Calculated properties

Compound & Theory & Calculated direct band gap [eV] \\
\hline
cubic MgZrF₆ & HSE06 & 9.15 \\